{"compound": "ordered Zn0.5Cd0.5Te", "space_group": "P-4m2, #115", "method": "PBEsol", "theoretical density [g cm⁻³]": 5.805, "average nearest-neighbor distance ⟨dNN⟩ [Å]": 2.685, "lattice parameter a [Å]": 4.429, "c [Å]": 6.315, "average nearest-neighbor distance at the 4-coordinate Zn site [Å]": 2.648}
{"compound": "alpha-GeTe", "space_group": "R3m", "system": "-2% biaxial strain in the (0001) plane", "method": "r2SCAN", "computed Eg^dir [eV]": 0.879}